Computed values

1. trigonal V3C8O6 (P-31m): r2SCAN polarization-dependent reflectance difference (555 nm) 8 points
2. orthorhombic SnAl2Cu13S16 (Pmm2): r2SCAN polarization-dependent reflectance difference (555 nm) 1 points
3. tetragonal TiMg3O3N (P4/mmm): r2SCAN polarization-dependent reflectance difference (555 nm) 8 points
4. Sc3HfN4 (Pm-3m): r2SCAN polarization-dependent reflectance difference (555 nm) 0 points
5. tetragonal Bi2MgBa2F2 (P4/nmm): r2SCAN+rVV10 polarization-dependent reflectance difference (555 nm) 10 points
6. tetragonal AlCu3S4 (I-42m): r2SCAN polarization-dependent reflectance difference (555 nm) 0 points
7. trigonal YCa2P2 (P-3m1): r2SCAN polarization-dependent reflectance difference (555 nm) 9 points
8. orthorhombic Nd3CaTe4 (Cmmm): r2SCAN polarization-dependent reflectance difference (555 nm) 3 points
9. trigonal ZrLu2N3 (P-3m1): r2SCAN polarization-dependent reflectance difference (555 nm) 5 points
10. tetragonal AlCs8O4 (I-42m), wavelength: 555, thickness: 200: r2SCAN polarization-dependent reflectance difference (555 nm) 1 points
11. Tb3PSe2 (Immm): r2SCAN polarization-dependent reflectance difference (555 nm) 11 points
12. orthorhombic Y2CaTe3 (Immm): r2SCAN polarization-dependent reflectance difference (555 nm) 2 points